Calculated properties

clean Mo(110), Si(NCO)4 adsorbed, 1.12 nm² supercell
functional: r2SCAN+rVV10
molecular E_ads, negative for exothermic adsorption: -5.17 eV

amorphous Al2O3 with 7.2 OH per 100 Å² of surface, bis(cyclopentadienyl)dihydridomolybdenum adsorbed on a full inhibitor layer of bis(dimethylamino)dimethylsilane (bound by SiMe2(NMe2)2 + H* → SiC4H12N* + C2H7N; 1.8 per nm²), less one molecule per cell,, 1.11 nm² supercell
functional: optB88-vdW//r2SCAN+rVV10
remark: not checked against measurements; one patch of a glass that a learned potential made; the slab has a lower form
molecular E_ads, negative for exothermic adsorption: -1.29 eV

clean W(110), MoCl5 adsorbed on a full inhibitor layer of butyl(dimethylamino)dimethylsilane (bound by SiMe2(nBu)(NMe2) → SiC8H20N* + ½ H2; 2.0 per nm²), less one molecule per cell,, 1.48 nm² supercell
functional: optB88-vdW//r2SCAN+rVV10
remark: not checked against measurements; its electronic state is in doubt
molecular E_ads, negative for exothermic adsorption: -6.21 eV

clean Ru(0001), (tert-butylimido)tris(dimethylamido)tantalum adsorbed on a full inhibitor layer of (dimethylamino)trimethylsilane (bound by SiMe3(NMe2) → SiC5H14N* + ½ H2; 1.9 per nm²), 1.57 nm² supercell
functional: rev-vdW-DF2//r2SCAN+rVV10
remark: not checked against measurements
molecular E_ads, negative for exothermic adsorption: -0.17 eV

amorphous SiO2 with 4.1 OH per 100 Å² of surface, tetrakis(dimethylamido)molybdenum adsorbed on a full inhibitor layer of acetic acid (bound by AcOH + OH* → C2H3O2* + H2O; 3.4 per nm²), 1.45 nm² supercell
functional: r2SCAN+rVV10
remark: not checked against measurements; one patch of a glass that a learned potential made; the slab has a lower form
molecular E_ads, negative for exothermic adsorption: -0.75 eV

clean Cu(111), MoO2Cl2 adsorbed, 0.88 nm² supercell
functional: rev-vdW-DF2//r2SCAN+rVV10
remark: this method missed its lab check on desorption
molecular E_ads, negative for exothermic adsorption: -0.88 eV

amorphous Si3N4 surface with 4.3 NH2 nm⁻² and 4.3 NH nm⁻², MoO2Cl2 adsorbed on a full inhibitor layer of dichlorodimethylsilane (bound by SiMe2Cl2 + H* → SiC2H6Cl* + HCl; 2.6 per nm²), less one molecule per cell,, 1.16 nm² supercell
functional: rev-vdW-DF2//r2SCAN+rVV10
remark: not checked against measurements; one patch of a glass that a learned potential made; the slab has a lower form
molecular E_ads, negative for exothermic adsorption: -1.06 eV

hydroxylated monoclinic ZrO2(-111), with 4.5 bridging OH per nm², RuO4 adsorbed, 1.33 nm² cell
functional: rev-vdW-DF2//r2SCAN+rVV10
remark: not checked against measurements; includes a rearrangement of the surface
molecular E_ads, negative for exothermic adsorption: -1.08 eV

amorphous HfO2 with 6.7 OH per 100 Å² of surface, HfCl4 adsorbed on a full inhibitor layer of acetylacetone (enol) (bound by Hacac + OH* → C5H7O2* + H2O; 3.3 per nm²), 1.19 nm² supercell
functional: optB88-vdW//r2SCAN+rVV10
remark: not checked against measurements; one patch of a glass that a learned potential made; the adsorbed precursor has a lower state, perhaps behind a barrier
molecular E_ads, negative for exothermic adsorption: -0.70 eV

bare TiN(100) slab, tricarbonyl(trimethylenemethane)ruthenium adsorbed on a full inhibitor layer of benzotriazole (bound by benzotriazole → C6H4N3* + ½ H2; 5.0 per nm²), less one molecule per cell,, 1.78 nm² supercell
functional: rev-vdW-DF2//r2SCAN+rVV10
remark: not checked against measurements
molecular E_ads, negative for exothermic adsorption: -0.37 eV

native copper oxide modeled as Cu2O(100) with 5.6 bridging OH nm⁻², HfCl4 adsorbed on a full inhibitor layer of butylphosphonic acid (bound by BuPO3H2 + OH* → PC4H10O3* + H2O; 5.6 per nm²), less one molecule per cell,, 1.43 nm² supercell
functional: rev-vdW-DF2//r2SCAN+rVV10
remark: not checked against measurements; the adsorbed precursor has a lower state, perhaps behind a barrier; the reference layer relaxed to a lower form
molecular E_ads, negative for exothermic adsorption: -0.44 eV

bare TiSi2 (C54) (001), HfCl4 adsorbed on a full inhibitor layer of trimethoxy(propyl)silane (bound by Si(nPr)(OMe)3 → SiC5H13O2* + CH3O*; 1.3 per nm²), 1.57 nm² supercell
functional: r2SCAN+rVV10
remark: not checked against measurements; the slab has a lower form
molecular E_ads, negative for exothermic adsorption: -1.35 eV